cubic Hf8BC7 (Fm-3m) (nonmagnetic calculation) was studied in r²SCAN, where its formation energy equals -1.00 eV per atom.

Within r2SCAN+rVV10, monoclinic Ag2MgGeO4 (Pc) is found to have a formation energy of -1.51 eV per atom.

NaGaTe2 (I-42d) was studied in r²SCAN, where its formation energy equals -0.72 eV per atom.

rhombohedral Fe6CoSi (R3m) was studied in r2SCAN+rVV10, where its formation energy equals -0.17 eV per atom.

Within HSE06, monoclinic LaAsO3 (P21/m) is found to have a formation energy of -2.53 eV per atom.

Within r2SCAN+rVV10, Zn3TeSe2 (P3m1) is found to have a formation energy of -0.70 eV per atom.

Within r²SCAN, tetragonal LaSnO (P4/nmm) is found to have a formation energy of -2.32 eV per atom.

Within revTPSS, tetragonal V5Ge (P42/mmc) is found to have a formation energy of -0.30 eV per atom.